Computed values

r²SCAN gives AuTh₂Si₃ in P-6m2, #187 an unscreened plasma frequency of 4.11 eV, an rms Fermi velocity ⟨v_F²⟩^(1/2) of 6.14 ×10⁵ m/s, a product of resistivity and mean free path of 19.2 ×10⁻¹⁶ Ω m², a minimum plasma frequency of 2.36 eV, a maximum plasma frequency of 4.75 eV and a product of resistivity and electron mean free path along the most favourable axis of 15.0 ×10⁻¹⁶ Ω m².

r2SCAN+rVV10 gives Bi₃Rh₂Ca₃ in Cmcm, #63 an unscreened plasma frequency of 3.01 eV, an rms Fermi velocity ⟨v_F²⟩^(1/2) of 4.24 ×10⁵ m/s, a product of resistivity and mean free path of 25.2 ×10⁻¹⁶ Ω m², a minimum plasma frequency of 2.39 eV, a maximum plasma frequency of 3.97 eV and a product of resistivity and electron mean free path along the most favourable axis of 16.2 ×10⁻¹⁶ Ω m².

r²SCAN gives Pd₇CaSr₂B₂ in R-3m, #166 an unscreened plasma frequency of 2.66 eV, an rms Fermi velocity ⟨v_F²⟩^(1/2) of 4.86 ×10⁵ m/s, a product of resistivity and mean free path of 36.8 ×10⁻¹⁶ Ω m², a minimum plasma frequency of 2.09 eV, a maximum plasma frequency of 3.53 eV and a product of resistivity and electron mean free path along the most favourable axis of 22.8 ×10⁻¹⁶ Ω m².

r²SCAN predicts that Bi₄Pd₁₅Y in P4/mmm, #123 has an unscreened plasma frequency of 3.10 eV, an rms Fermi velocity ⟨v_F²⟩^(1/2) of 3.18 ×10⁵ m/s, a product of resistivity and mean free path of 19.0 ×10⁻¹⁶ Ω m², a minimum plasma frequency of 1.96 eV, a maximum plasma frequency of 3.53 eV and a product of resistivity and electron mean free path along the most favourable axis of 14.9 ×10⁻¹⁶ Ω m².

r²SCAN gives Ga₂ZnTi in P4/mmm, #123 an unscreened plasma frequency of 5.36 eV, an rms Fermi velocity ⟨v_F²⟩^(1/2) of 7.86 ×10⁵ m/s, a product of resistivity and mean free path of 14.3 ×10⁻¹⁶ Ω m², a minimum plasma frequency of 5.26 eV, a maximum plasma frequency of 5.55 eV and a product of resistivity and electron mean free path along the most favourable axis of 13.8 ×10⁻¹⁶ Ω m².

r²SCAN gives InRhRuSc in Pmmm, #47 an unscreened plasma frequency of 4.63 eV, an rms Fermi velocity ⟨v_F²⟩^(1/2) of 5.43 ×10⁵ m/s, a product of resistivity and mean free path of 13.1 ×10⁻¹⁶ Ω m², a minimum plasma frequency of 4.51 eV, a maximum plasma frequency of 4.83 eV and a product of resistivity and electron mean free path along the most favourable axis of 12.6 ×10⁻¹⁶ Ω m².

r²SCAN gives AlNi₆Ti in P4/mmm, #123 an unscreened plasma frequency of 3.00 eV, an rms Fermi velocity ⟨v_F²⟩^(1/2) of 2.63 ×10⁵ m/s, a product of resistivity and mean free path of 18.3 ×10⁻¹⁶ Ω m², a minimum plasma frequency of 2.71 eV, a maximum plasma frequency of 3.13 eV and a product of resistivity and electron mean free path along the most favourable axis of 17.2 ×10⁻¹⁶ Ω m².

r²SCAN gives Al₂Cu₄Y₃ in C2/m, #12 an unscreened plasma frequency of 3.76 eV, an rms Fermi velocity ⟨v_F²⟩^(1/2) of 4.02 ×10⁵ m/s, a product of resistivity and mean free path of 15.4 ×10⁻¹⁶ Ω m², a minimum plasma frequency of 2.94 eV, a maximum plasma frequency of 4.55 eV and a product of resistivity and electron mean free path along the most favourable axis of 11.3 ×10⁻¹⁶ Ω m².

r²SCAN predicts that InPd₁₂Y₃ in P4/mmm, #123 has an unscreened plasma frequency of 3.50 eV, an rms Fermi velocity ⟨v_F²⟩^(1/2) of 3.93 ×10⁵ m/s, a product of resistivity and mean free path of 18.7 ×10⁻¹⁶ Ω m², a minimum plasma frequency of 2.81 eV, a maximum plasma frequency of 3.80 eV and a product of resistivity and electron mean free path along the most favourable axis of 16.3 ×10⁻¹⁶ Ω m².

r²SCAN predicts that Zn₅Ni₄La₂ in Fmmm, #69 has an unscreened plasma frequency of 3.03 eV, an rms Fermi velocity ⟨v_F²⟩^(1/2) of 3.43 ×10⁵ m/s, a product of resistivity and mean free path of 19.7 ×10⁻¹⁶ Ω m², a minimum plasma frequency of 2.90 eV, a maximum plasma frequency of 3.23 eV and a product of resistivity and electron mean free path along the most favourable axis of 19.0 ×10⁻¹⁶ Ω m².

r²SCAN predicts that Sr3Sn13 in Amm2 has an unscreened plasma frequency of 3.50 eV, an rms Fermi velocity ⟨v_F²⟩^(1/2) of 5.62 ×10⁵ m/s, a product of resistivity and mean free path of 25.2 ×10⁻¹⁶ Ω m², a minimum plasma frequency of 2.55 eV, a maximum plasma frequency of 4.84 eV and a product of resistivity and electron mean free path along the most favourable axis of 14.8 ×10⁻¹⁶ Ω m².

r²SCAN gives CoFe₂Si in Immm, #71 an unscreened plasma frequency of 5.48 eV, an rms Fermi velocity ⟨v_F²⟩^(1/2) of 5.55 ×10⁵ m/s, a product of resistivity and mean free path of 10.1 ×10⁻¹⁶ Ω m², a minimum plasma frequency of 5.18 eV, a maximum plasma frequency of 5.83 eV and a product of resistivity and electron mean free path along the most favourable axis of 8.38 ×10⁻¹⁶ Ω m².

r²SCAN predicts that Ca2MoN3 in C2/c has an unscreened plasma frequency of 0.78 eV, an rms Fermi velocity ⟨v_F²⟩^(1/2) of 1.35 ×10⁵ m/s, a product of resistivity and mean free path of 123 ×10⁻¹⁶ Ω m², a minimum plasma frequency of 0.65 eV, a maximum plasma frequency of 0.89 eV and a product of resistivity and electron mean free path along the most favourable axis of 94.2 ×10⁻¹⁶ Ω m².

r2SCAN+rVV10 gives BiRhSr in P2₁/m, #11 an unscreened plasma frequency of 1.85 eV, an rms Fermi velocity ⟨v_F²⟩^(1/2) of 3.04 ×10⁵ m/s, a product of resistivity and mean free path of 47.8 ×10⁻¹⁶ Ω m², a minimum plasma frequency of 0.64 eV, a maximum plasma frequency of 3.04 eV and a product of resistivity and electron mean free path along the most favourable axis of 18.8 ×10⁻¹⁶ Ω m².

r²SCAN gives Ga₃Sc₂La in P4/mmm, #123 an unscreened plasma frequency of 3.35 eV, an rms Fermi velocity ⟨v_F²⟩^(1/2) of 4.62 ×10⁵ m/s, a product of resistivity and mean free path of 21.7 ×10⁻¹⁶ Ω m², a minimum plasma frequency of 1.88 eV, a maximum plasma frequency of 3.88 eV and a product of resistivity and electron mean free path along the most favourable axis of 16.3 ×10⁻¹⁶ Ω m².

r²SCAN predicts that Ni₂LaSbAs in P4/nmm, #129 has an unscreened plasma frequency of 3.57 eV, an rms Fermi velocity ⟨v_F²⟩^(1/2) of 5.10 ×10⁵ m/s, a product of resistivity and mean free path of 20.6 ×10⁻¹⁶ Ω m², a minimum plasma frequency of 2.34 eV, a maximum plasma frequency of 4.04 eV and a product of resistivity and electron mean free path along the most favourable axis of 15.9 ×10⁻¹⁶ Ω m².

r²SCAN predicts that Ti8PdCu3 in P4/mmm has an unscreened plasma frequency of 3.00 eV, an rms Fermi velocity ⟨v_F²⟩^(1/2) of 3.57 ×10⁵ m/s, a product of resistivity and mean free path of 20.6 ×10⁻¹⁶ Ω m², a minimum plasma frequency of 1.93 eV, a maximum plasma frequency of 3.41 eV and a product of resistivity and electron mean free path along the most favourable axis of 15.8 ×10⁻¹⁶ Ω m².

r²SCAN predicts that CuAsO₃ in R-3, #148 has an unscreened plasma frequency of 0.68 eV, an rms Fermi velocity ⟨v_F²⟩^(1/2) of 1.56 ×10⁵ m/s, a product of resistivity and mean free path of 278 ×10⁻¹⁶ Ω m², a minimum plasma frequency of 0.60 eV, a maximum plasma frequency of 0.72 eV and a product of resistivity and electron mean free path along the most favourable axis of 259 ×10⁻¹⁶ Ω m².

r²SCAN predicts that beta-PbO2 in P42/mnm has an unscreened plasma frequency of 0.67 eV, an rms Fermi velocity ⟨v_F²⟩^(1/2) of 2.29 ×10⁵ m/s, a product of resistivity and mean free path of 338 ×10⁻¹⁶ Ω m², a minimum plasma frequency of 0.65 eV, a maximum plasma frequency of 0.71 eV and a product of resistivity and electron mean free path along the most favourable axis of 318 ×10⁻¹⁶ Ω m².

r²SCAN gives YBi2O4Te in P4/mmm an unscreened plasma frequency of 3.17 eV, an rms Fermi velocity ⟨v_F²⟩^(1/2) of 7.62 ×10⁵ m/s, a product of resistivity and mean free path of 37.8 ×10⁻¹⁶ Ω m², a minimum plasma frequency of 0.31 eV, a maximum plasma frequency of 3.88 eV and a product of resistivity and electron mean free path along the most favourable axis of 25.3 ×10⁻¹⁶ Ω m².

r²SCAN gives GaIn₅Ca₆ in Cmmm, #65 an unscreened plasma frequency of 5.89 eV, an rms Fermi velocity ⟨v_F²⟩^(1/2) of 9.29 ×10⁵ m/s, a product of resistivity and mean free path of 13.6 ×10⁻¹⁶ Ω m², a minimum plasma frequency of 5.58 eV, a maximum plasma frequency of 6.05 eV and a product of resistivity and electron mean free path along the most favourable axis of 12.9 ×10⁻¹⁶ Ω m².

r²SCAN gives PbPdNa₂ in C2/m, #12 an unscreened plasma frequency of 2.96 eV, an rms Fermi velocity ⟨v_F²⟩^(1/2) of 4.44 ×10⁵ m/s, a product of resistivity and mean free path of 27.5 ×10⁻¹⁶ Ω m², a minimum plasma frequency of 2.41 eV, a maximum plasma frequency of 3.51 eV and a product of resistivity and electron mean free path along the most favourable axis of 22.0 ×10⁻¹⁶ Ω m².

r²SCAN gives NbHf₃B₄ in Amm2, #38 an unscreened plasma frequency of 4.65 eV, an rms Fermi velocity ⟨v_F²⟩^(1/2) of 5.29 ×10⁵ m/s, a product of resistivity and mean free path of 12.3 ×10⁻¹⁶ Ω m², a minimum plasma frequency of 3.59 eV, a maximum plasma frequency of 6.18 eV and a product of resistivity and electron mean free path along the most favourable axis of 7.10 ×10⁻¹⁶ Ω m².

r²SCAN predicts that Cd₂Ca in P6₃/mmc, #194 has an unscreened plasma frequency of 4.28 eV, an rms Fermi velocity ⟨v_F²⟩^(1/2) of 6.54 ×10⁵ m/s, a product of resistivity and mean free path of 19.2 ×10⁻¹⁶ Ω m², a minimum plasma frequency of 4.23 eV, a maximum plasma frequency of 4.30 eV and a product of resistivity and electron mean free path along the most favourable axis of 19.0 ×10⁻¹⁶ Ω m².